First-principles data

Compound & Symmetry & Theory & Result \\
\hline
PdC10N2H10I2 & C2/m & r²SCAN+rVV10 & mean Bader charge (N) -1.28 e; mean Bader charge (H) 0.10 e; mean Bader charge (Pd) 0.51 e; mean Bader charge (C) 0.18 e; mean Bader charge (I) -0.39 e \\
EuMo6S8 (europium molybdenum sulfide) & P-1, #2 & DFT-r2SCAN & mean Bader charge (Eu) 1.68 e; mean Bader charge (Mo) 1.01 e; mean Bader charge (S) -0.97 e \\
RbKTeO4 & Ama2, #40 & DFT-r2SCAN & mean Bader charge (Rb) 0.88 e; mean Bader charge (K) 0.89 e; mean Bader charge (Te) 3.11 e; mean Bader charge (O) -1.22 e \\
intermetallic ZrAu4Al2 & Pnma, #62 & DFT-r2SCAN & mean Bader charge (Zr) 1.75 e; mean Bader charge (Au) -1.40 e; mean Bader charge (Al) 1.92 e \\